First-principles data

[DFT (r2SCAN)] Al20Si4P15 (Pmma): density = 2.35 g/cm^3, energy above the convex hull of competing phases = 32 meV per atom, cohesive energy Ec = 4.16 eV/atom, electronic DOS g(EF) = 0.06 per eV per atom
[r2SCAN with the gap of HSE06, with independent particles] Se2W (P63/mmc, No. 194): highest principal refractive index n_max (λ → ∞) = 3.71, single-oscillator energy E0 = 4.0 eV
[DFT (r2SCAN)] Y5Mg4In17Sn4N30 (P3): bulk modulus = 132 GPa
[DFT (r2SCAN)] Cu20Ge3Si3 (R3m, No. 160): density = 8.29 g/cm^3, energy above the convex hull of competing phases = 67 meV per atom, cohesive energy Ec = 3.96 eV/atom, electronic DOS g(EF) = 0.19 per eV per atom
[r2SCAN+rVV10] AsLaSnZn (I4/mmm, No. 139): net magnetic moment μ = 0.00 μB/atom
[DFT (r2SCAN)] V3Cr3Al2 (Ia-3d) (remark: the magnetic order is undecided): maximum atomic magnetic moment μ_max = 2.14 μ_B, μ0M = 0.20 T, magnitude of the spin polarisation of the Fermi-level density of states = 6 %
[r2SCAN+rVV10] InN: calculated energy band gap = 0.06 eV [lab value: band gap = 0.69 eV (wurtzite, 298 K)]
[DFT (PBEsol)] AgAu2K2 (Immm, No. 71), (001) facet: work function = 1.65 eV
[DFT (r2SCAN)] Au4BaCa (P6/mmm, No. 191), (0001) facet: surface energy per unit area = 0.78 J m-2
[DFT (r2SCAN)] β-BiKP2Se6: shear modulus μ = 8 GPa, Young's modulus = 21 GPa
[DFT (r2SCAN)] Hf3O12Sc4 (P-1, No. 2): bulk modulus = 197 GPa
[r2SCAN+U] MgNiO7P2 (C2, No. 5): maximum longitudinal piezoelectric strain coefficient = 2.5 pC/N, e33,max = 0.22 C/m², largest thin-film transverse piezoelectric coefficient e31,f = 0.53 C/m², dh = 0.4 pC/N, lowest principal piezoelectric d coefficient (E ∥ polar axis) = -0.9 pC/N, maximum shear piezoelectric coefficient = 6.8 pC/N
[anisotropic Eliashberg theory in r2SCAN] BaNb3O6 (P-62m), spin-orbit: if heavy: anisotropic Migdal–Eliashberg critical temperature Tc (r²SCAN, SOC-corrected where applicable) = 0.0 K
[r2SCAN, from the optical spectrum] Cu4ZnGa4Al3 (P-43m): conduction-electron plasma energy = 7.93 eV
[r2SCAN+rVV10] CPa3 (Immm, No. 71), (001) facet: work function = 2.81 eV
[perturbation theory (r2SCAN)] Co4Ge3Sn3Te6 (R-3, No. 148), temperature: 300, bands: hse06, carriers: electrons, doping: 19: high-frequency dielectric constant used as input to AMSET = 22.4
[hybrid DFT (HSE06)] AlIr5V6O24 (Imm2): enthalpy of formation = -1.84 eV/atom
[r2SCAN+rVV10] RhTe3 (P21/c, No. 14), (001) facet: surface energy per unit area = 0.67 J m-2
[HSE06+D3] Al2SiTe (I-42d, No. 122) (remark: without LO-TO splitting): highest-frequency Γ mode without LO–TO splitting = 495 cm^-1
[r2SCAN+U] CMnO3 (P2/c, No. 13): calculated energy band gap = 4.21 eV
[DFT (r2SCAN)] Bi2O9Se2 (P-1, No. 2): density = 6.20 g/cm^3, energy above the convex hull of competing phases = 38 meV per atom, cohesive energy Ec = 3.65 eV/atom
[DFT (r2SCAN)] Li3Sn4Zn2 (P63/mmc, No. 194), (10-10) facet: work function = 3.91 eV
[r2SCAN+rVV10] Ag4CuI5 (P4/n, No. 85): enthalpy of formation = -0.23 eV/atom
[DFT (r2SCAN)] PtSSn (P213, No. 198), (210) facet: surface energy per unit area = 1.06 J m-2